First-principles data

r2SCAN on HSE06 geometries gives a nitrogen-site vacancy complexed with a substitutional carbon impurity at the boron site (VN–CB) in c-BN (charge +1, spin 1/2, about C3v symmetry, nucleus: B with 4 N at 1.55 to 1.59 Å, 2.54 Å from the atom with the most spin, mean of 6 alike) a nuclear quadrupole coupling constant of ¹¹B of 0.45 MHz and a spin density integrated over the atom's Voronoi cell of 0.002 electrons.